[r²SCAN on r²SCAN+rVV10 geometries] amorphous-phase HfAl2O5, one Ar atom, at one cell's bottleneck, in a ring of 4 Al, 1 Hf and 5 O atoms, centred 1.84 Å from the nearest atom of the undisturbed glass, closest contact Ar to O 2.38 Å (remark: not checked against measurements; a learned potential made the glass; counted from a lower form of the glass): migration barrier from the lowest-energy site to the highest saddle point on the most favorable path through the glass = 2.77 eV
[r²SCAN with semicore states] amorphous InGaO_x (In/Ga = 1/5), Ga atom (bonded to 4 O at 1.78 to 1.87 Å), defect-free, melt-quenched sample 3 (remark: such values missed their lab check; a learned potential made the glass; the sign means little, as η is near 1): C_Q (e²qQ/h) of ⁷¹Ga = 20.9 MHz
[r²SCAN+rVV10] NH2/H-terminated AlN(10-10) (one NH2 on each surface Al, one H on each surface N), band of the symmetric N-C stretch of CH3 bonded to N (3 modes per cell) at the reacting site after the step N-H* + Hf(NMe2)4 → N-Hf(NMe2)3* + HNMe2, 0.9 nm² supercell (remark: the product may have lower forms): mean internuclear distance r of the bonds taking part in the stretch = 1.448 Å
[detailed balance with unit sticking on optB88-vdW//rev-vdW-DF2] CH3CH(CH3)NCHCH3 on Co/Si-terminated CoSi2(110) (remark: the same calculation in rev-vdW-DF2 missed its lab check on binding energies): log10 of the desorption rate constant in s⁻¹ at 200 °C = -0.1, log10 of the desorption rate constant in s⁻¹ at 300 °C = 3.1, log10 of the desorption rate constant in s⁻¹ at 400 °C = 5.4
[DD-PBE0 on HSE06 geometries] ferroelectric orthorhombic HfO2, Mg on the Hf site (Mg_Hf), charge state -1, total spin 1/2, approximate point group C1 (remark: this charge is never the stable one; the electron may be partly the host's own): total spin population on the Hf atoms = -0.03 electrons, total spin population on the Mg atoms = 0.00 electrons, total spin population on the O atoms = 1.03 electrons
[transition-state theory with Eckart tunneling on r²SCAN-D4//ωB97X-D3(BJ)] the gas-phase protolysis NbCl2F3 + HCl → NbCl3F2 + HF (remark: the same calculation in ωB97M-V missed its lab check on rates): log₁₀ of the rate coefficient in cm³ molecule⁻¹ s⁻¹ at 100 °C in the high-pressure limit = -16.0, log₁₀ of the rate coefficient in cm³ molecule⁻¹ s⁻¹ at 200 °C in the high-pressure limit = -15.4, log₁₀ of the rate coefficient in cm³ molecule⁻¹ s⁻¹ at 300 °C in the high-pressure limit = -15.1, log₁₀ of the rate coefficient in cm³ molecule⁻¹ s⁻¹ at 400 °C in the high-pressure limit = -14.8
[binary-encounter-Bethe (BEB) theory on Hartree-Fock orbitals with an ωB97M-V threshold] gaseous SeMe(NHtBu), name: (tert-butylamido)(methyl)selenium (remark: not checked against measurements): total cross section for ionization by electron impact at 10 eV = 0.548 Å², total cross section for ionization by electron impact at 12 eV = 1.34 Å², total cross section for ionization by electron impact at 15 eV = 3.06 Å², total cross section for ionization by electron impact at 20 eV = 7.39 Å², total cross section for ionization by electron impact at 30 eV = 13.7 Å², total cross section for ionization by electron impact at 50 eV = 18.9 Å²
[HSE06 on r²SCAN geometries] amorphous Ga-Zn oxide (Ga:Zn = 2:1), O atom (bonded to 2 Ga and 1 Zn; 3.10 Å from the defect) (the lower in coupling of 2 such) at interstitial H (charge +1; as a hydroxyl; nearest metals Zn at 2.4 Å, Ga at 2.4 Å, Ga at 2.6 Å, Zn at 2.6 Å and Ga at 2.8 Å) (remark: such values missed their lab check; a learned potential made the glass; includes a lasting rearrangement of the glass): C_Q(¹⁷O) = -5.95 MHz
[DFT-r2SCAN] SiO2 (P4_2/mnm, No. 136), rutile structure, uniaxial tensile stress along [001] (remark: on a k-mesh that may miss the band edges): calculated bandgap under a tensile strain of 0% = 6.51 eV, calculated bandgap under a tensile strain of 1% = 6.37 eV, calculated bandgap under a tensile strain of 2.5% = 6.16 eV, calculated bandgap under a tensile strain of 5% = 5.82 eV, calculated bandgap under a tensile strain of 7.5% = 5.50 eV, calculated bandgap under a tensile strain of 10% = 5.20 eV
[r²SCAN+rVV10] Si(110) with a monolayer of H (one on each outermost Si atom), etch step I2(g) → I (on a further Si) + I (on a further Si), with the surface's Si-Si parted, and Si-H formed (the first reaction of I2 near the Si-Si back bond of (*Si)(*SiH)2SiI), 1.25 nm² supercell: zero-point energy correction to the barrier relative to the adsorbed reactant = 0.00 eV, ZPE correction to the transition-state energy relative to the separated reactants = 0.01 eV, ZPE correction to E_ads (before reaction) = 0.01 eV, vibrational zero-point correction to the product energy with respect to the infinitely separated reactants = 0.01 eV
[ωB97X-D3(BJ)] the transition state of the gas-phase protolysis NiCp(NO) + HCOOH → Ni(HCOO)(NO) + CpH, singlet path (remark: spin-contaminated): absolute value of the imaginary frequency = 1211 cm⁻¹, sum of Hirshfeld charges on the atoms of the first reactant = 0.17 e, first-reactant net spin population, absolute value = 0.03
[DFT-HSE06] m-ZrO2, F–Nb complex (F_O–Nb_Zr), charge 0, spin 1, on the O site with 3 Zr at a mean 2.09 Å, about C1 symmetry, nucleus: O with 3 Zr at 2.14 to 2.27 Å and 1 Nb at 2.28 Å, 2.28 Å from the atom with the most spin: ¹⁷O principal hyperfine coupling constant (smallest in magnitude) = -0.28 MHz, intermediate-magnitude principal value of the ¹⁷O hyperfine tensor = -1.10 MHz, ¹⁷O principal hyperfine coupling constant (largest in magnitude) = 3.27 MHz, core correction A_1c to the ¹⁷O Fermi-contact hyperfine coupling = 0.64 MHz
[DFT-HSE06] ZnTe, tellurium divacancy (V_Te–V_Te), lowest-energy structure taken separately for each charge (remark: it may have changed its form; not checked against measurements): charge transition level ε(+2/0) relative to the VBM at +2% biaxial strain in the (001) plane, most favorable defect orientation = 1.146 eV
[DFT-r2SCAN] Ga on Ni's site in amorphous Ni60Nb40, mean over sites (remark: a learned potential made the glass): Bader charge of Ga = -0.37 e, Ga Bader volume = 14.5 Å^3, atomic magnetic moment of Ga = 0 Bohr magnetons, minimum interatomic distance to Ga = 2.33 Å
[DD-r²SCAN] 4H-SiC, S–vacancy complex (S_C–V_C), hk configuration on C sites, total magnetic moment 0 μ_B for q = +2 and 1 μ_B for q = +1 (remark: from an extrapolated curve; such barriers missed their lab check, and real ones can be far lower): electron capture barrier E_b (classical, CCD, initial charge state q = +2) = 0.59 eV
[DFT-r2SCAN] Ga2O3 with an amorphous structure, O atom (bonded to 3 Ga; 3.54 Å from the defect) at interstitial H (charge +1; as a hydroxyl; nearest metals Ga at 2.4 Å, Ga at 2.4 Å, Ga at 2.8 Å, Ga at 3.0 Å and Ga at 3.3 Å) (remark: not checked against measurements; a learned potential made the glass; without the cell's charged background, about 0.2 eV higher per unit of positive charge; with the core hole its sign may differ): initial-state O 1s core-level shift (CLS) from the mean O binding energy in the defect-free film = 0.30 eV, defect-induced initial-state shift in the O 1s binding energy of the same atom = 0.09 eV
[rev-vdW-DF2//r²SCAN+rVV10] dimerized Ge(100)-(2×1) with one terminal Ge-Br bond per dimer atom, etch step (*Ge)2(*GeBr)GeBr + F2(g) → (*Ge)2GeBrF + *GeBrF (F2 breaking the Ge-Ge dimer bond), 1.28 nm² supercell (remark: not checked against measurements): E_ads of the reactant (negative if bound) = -0.27 eV, product energy relative to the separated reactants = -5.30 eV, reaction energy from separated reactants to product at the most favorable site found = -5.96 eV
[optB88-vdW//rev-vdW-DF2] reaction MoH2Cp2* → MoH2(cyclo[CCHCHCHCH])(Cp)* + H* on Si-terminated tetragonal MoSi2(112) precovered with 19.4 Mo per nm², 1.65 nm² surface supercell (remark: the same calculation in rev-vdW-DF2 missed its lab check on clean surfaces' barriers): transition-state level on the energy profile, with the gas-phase reactant as zero = -3.75 eV
[DFT-r2SCAN] MgZnO2 (Pmc21) with Si on 12.5% of the Mg sites (2.6×10²¹ cm⁻³), ordered alloy, periodic array of neutral dopants, at the undoped r2SCAN lattice, no spin-orbit coupling (remark: not checked against measurements): penetration of the Fermi level into the conduction band of the impurity-free host with as many electrons in a uniform positive background = 2.213 eV
[r²SCAN ΔSCF on r²SCAN+rVV10 geometries] amorphous InGaZnO4 surface at a coverage of 6.9 OH per nm², Ta atom (in C12H29N3Ta; bonded to 3 N, and to 2 O of the surface) of the adsorbed product of the step O-H* + Ta(NtBu)(NEt2)3 → O-Ta(NtBu)(NEt2)2* + HNEt2, adsorbed at an areal density of 0.86/nm² (remark: not checked against measurements; one small patch, and a learned potential made the glass; the surface is metastable, as it has a lower form; the product may have lower forms; less sure for a transition metal in a compound): core-level Ta 4f7/2 binding-energy shift (relative to Ta bonded to 4 N in gaseous Ta(NtBu)(NEt2)3) = 0.13 eV, initial-state part of the Ta 4f7/2 shift (relative to Ta bonded to 4 N in gaseous Ta(NtBu)(NEt2)3) = 0.89 eV, final-state (screening) part of the Ta 4f7/2 shift (relative to Ta bonded to 4 N in gaseous Ta(NtBu)(NEt2)3) = -0.76 eV
[r²SCAN+rVV10] bare Mo(110), band of the antisymmetric deformation of CH3 bonded to Ga and Mo (the higher in wavenumber of 2 such; one mode per cell) at the reacting site after the step GaMe3 → GaMe2* + Me*, 1.1 nm² cell (remark: not checked against measurements; the product may have lower forms): out-of-plane IR intensity per cell = 0.8 km/mol
[PBEsol ΔSCF on r²SCAN+rVV10 geometries] clean (111) surface of Cu2O, Al atom (in CH3AlCl; bonded to C and Cl, and to 2 O of the surface) of reacted AlMe2Cl (split into CH3AlCl (on Cu and O) and CH3O (with O from the slab, with no bond to the surface)), adsorbed at an areal density of 0.81/nm² (remark: its lab check passed, but had no case like this; another termination may be more stable; the surface is metastable, as it has a lower form; its calibration, in a metal, may not carry over; other products may be lower): Al 2p3/2 core ionization energy (relative to the vacuum level of the surface with no adsorbate, calibrated using one experimental peak) = 79.24 eV
[PBEsol on HSE06 geometries] alpha-Al2O3 (R-3c, No. 167), Ta on the Al site (Ta_Al), charge 0, spin 1, about C3 symmetry, nucleus: Ta with 6 O at 2.04 to 2.12 Å, part of the defect and with the most spin (remark: transition-metal guests' couplings missed their lab check; the orbital term is left out, and may be large; the isotropic part lacks core polarization): tantalum-181 axial hyperfine constant (A∥ − a)/2 = -34.0 MHz
[r²SCAN+rVV10//rev-vdW-DF2] SiHI2 adsorbed on Si-terminated MnP-type RhSi(011) (axes b < a < c) precovered with 4.4 PF3 per nm², 1.58 nm² surface supercell (remark: the same calculation in rev-vdW-DF2 missed its lab check on clean surfaces; an adsorbed state may be short-lived): adsorption energy difference from the bare surface (positive if weaker) = 1.59 eV